First-principles data

Si2N2O (Cmc21), vacancy of O next to interstitial H, charge -2, C1 symmetry, atom: the defect's H, with 1 Si as neighbours / r2SCAN / on-site force constant (stiffest axis, with all other atoms held) 12.0 eV/Å² / on-site force constant (middle axis, with all other atoms held) 3.63 eV/Å² / on-site force constant (softest axis, with all other atoms held) 2.26 eV/Å² / harmonic zero-point energy with H less that with D 64 meV
hexafluoroacetylacetone (enol) adsorbed on bare monoclinic HfO2(-111), molecular adsorption, coverage 0.76 nm⁻² / r²SCAN+rVV10 (remark: at best metastable, as a reacted form is lower in r2SCAN+rVV10) / net Bader charge on the adsorbate -0.24 e / vacuum level shift on adsorption -0.05 eV
H-covered Ge(001)-2×1, with its top layer of Si, reaction H* + H* → H2(g) (recombinative desorption) at the two atoms of one dimer (Si-H and Si-H), in-plane supercell area 2.56 nm² / HSE06-D3(BJ)//r²SCAN+rVV10 with a ωB97M-V cluster correction (remark: not checked against measurements) / reaction energy (to the separated products) 2.27 eV / reaction energy (to the adsorbed products, before desorption) 2.21 eV / desorption energy of the gaseous product 0.07 eV
the gas-phase reaction Si(nPr)Cl3 + HF → SiFCl3 + C3H8 / r²SCAN-D4//PBE0-D3(BJ) / reaction enthalpy at 298 K -123.8 kJ/mol
bare (111) surface of Cu2O, ordered monolayer of the phosphonic acid C6H7O3P (R-PO(OH)2 → RPO3H* + H*, R = phenyl, H* on a surface anion), areal density 4.84 nm⁻², 3-molecule supercell / optB88-vdW on rev-vdW-DF2 geometries (remark: this kind of calculation missed its lab check; such changes were mostly too negative; a non-stoichiometric surface may be more stable; not every molecule is bonded to the surface; protons moved, so the layer isn't quite the equation's product; includes a rearrangement of the surface) / change in work function on coating (the step in the vacuum level, with no band bending) -1.50 eV
bare Co(0001), reaction Hf(NMe2)4 → C8H23HfN4* + H* (by C-H scission; Hf(NMe2)4 = tetrakis(dimethylamido)hafnium) at a full inhibitor layer of 3-hexyne (bound by hexyne → C6H9* + ½ H2; 3.4 per nm²), 1.47 nm² cell / optB88-vdW//r²SCAN+rVV10 (remark: not checked against measurements; a higher saddle may lie on the way) / transition-state energy (relative to the separated reactants) 1.33 eV / activation barrier (from the adsorbed state) 2.29 eV
diamond cubic Si (Fd-3m), Sb_Si center, +1 charge state, excluding phonon scattering by free carriers / PBEsol (partly with r²SCAN force constants) + T-matrix and Boltzmann transport (remark: the same calculation in r2SCAN missed its lab check on dopants that give free carriers) / lattice thermal conductivity at 300 K (1e17 defects/cm³) 131 W/(m K) / lattice thermal conductivity at 300 K (1e18 defects/cm³) 126 W/(m K) / lattice thermal conductivity at 300 K (1e19 defects/cm³) 107 W/(m K) / lattice thermal conductivity at 300 K (1e20 defects/cm³) 63.7 W/(m K) / lattice thermal conductivity at 300 K (1e21 defects/cm³) 22.9 W/(m K)
cubic C (Fd-3m), O_C–C_i complex, global-minimum configuration found for each charge state / HSE06 / relaxation volume (charge 0) 9.6 Å³ / slope of the formation energy with tensile biaxial strain in the (001) plane (charge 0, minimum over orientations) -498 meV/% / slope of the formation energy with tensile biaxial strain in the (001) plane (charge 0, maximum over orientations) -496 meV/% / slope of the formation energy with tensile strain under uniaxial stress along [110] (charge 0, minimum over orientations) -451 meV/% / slope of the formation energy with tensile strain under uniaxial stress along [110] (charge 0, maximum over orientations) -42 meV/%